At the MACE-MPA-0 (machine-learned potential) level, the (110) face of Ta$_{3}$MoCo$_{2}$ intermetallic (space group #42) (8.6-Å-thick slab) shows a γ$_{surf}$ of 2.58 J m⁻².

According to DFT-PBE, the AuCu3-type In$_{3}$Sc(111) surface (7.7-Å-thick slab) (remark: doubtful) has a density of states N(E) averaged over approximately E$_{F}$ ± 0.2 eV of 0.673 states/eV per atom.